Calculated properties

rev-vdW-DF2 run on HF adsorbed on the Al-terminated RuAl(100) surface (remark: some starts fell apart, so it may be short-lived) finished: F–H bond length in the adsorbate = 0.97 Å
rev-vdW-DF2 run on HF adsorbed on the Al-terminated Al3Ta(110) surface finished: F–H bond length in the adsorbate = 0.95 Å